SevenNet-l3i5 (machine-learned potential) predicts that trigonal GaAlBi₂ (P3m1) has a ΔEf of 0.1 eV/atom.
LDA predicts that monoclinic AgP₂VSe₆ (C2) (remark: doubtful: it includes the strain energy of another functional's geometry) has a ΔEf of -0.2 eV/atom.
SevenNet-l3i5 (machine-learned potential) predicts that monoclinic CuHfZr (C2/m) (remark: doubtful: it relaxed to a cell whose proportions differ from the given one's by over 8%) has a ΔEf of -0.1 eV/atom.
MS2 gives trigonal Li₂ClBr (P3m1) (remark: doubtful: it includes the strain energy of another functional's geometry) a ΔEf of -1.8 eV/atom.
PET-OMAD-S (machine-learned potential) gives trigonal Mg₂CdZn₃S₃Se₃ (P31m) a ΔEf of -0.9 eV/atom.
In the lab, BiOCl (P4/nmm) shows a formation enthalpy of -87.7 kcal/mol (298 K). r²SCAN+D4 predicts that matlockite-type bismuth chloride oxide (remark: doubtful: it includes the strain energy of another functional's geometry) has a ΔEf of -1.5 eV/atom.
optB88-vdW predicts that WSSe (P-3m1) (remark: doubtful: it includes the strain energy of another functional's geometry) has a ΔEf of -0.7 eV/atom.
PET-OMat-S (machine-learned potential) gives tetragonal RuNiAl₃ (I4mm) a ΔEf of -0.6 eV/atom.
LDA gives monoclinic Ta₃NbN₄O₄ (Cm) (remark: doubtful: it includes the strain energy of another functional's geometry) a ΔEf of -2.2 eV/atom.
PBEsol gives rhombohedral MgCd₃SnSiO₈ (R3m) a ΔEf of -1.7 eV/atom.
SevenNet-0 (machine-learned potential) gives orthorhombic TaWMo₂ (Cmm2) a ΔEf of -0.1 eV/atom.
PBEsol gives orthorhombic Co₂Ni₃CuAl₆ (Pmm2) a ΔEf of -0.6 eV/atom.